DFT results

formula & case & theory & remark & result \\
\hline
reaction of SiH(CH$_3$)$_2$(N(CH$_3$)$_2$) with H$_2$ in the gas phase to give SiH$_2$(CH$_3$)(N(CH$_3$)$_2$) and CH$_4$ & - & ωB97M-V//ωB97X-D3(BJ) & - & reaction enthalpy at 298 K -9.5 kJ/mol; Gibbs energy of reaction at 100 °C and 1 bar -15.2 kJ/mol; Gibbs energy of reaction at 200 °C and 1 bar -16.1 kJ/mol; Gibbs energy of reaction at 300 °C and 1 bar -16.6 kJ/mol; Gibbs energy of reaction at 400 °C and 1 bar -16.8 kJ/mol \\
gas-phase abstraction Ru(EtCp)(dmpd) + F → Ru(CH3C(CH2)CHC(CH2)CH2)(EtCp) + HF & dmpd: 2,4-dimethylpentadienyl & r2SCAN-D4//ωB97X-D3(BJ) & the same calculation in ωB97M-V missed its lab check on transition metals' reaction enthalpies & reaction enthalpy at 298 K -175.3 kJ/mol \\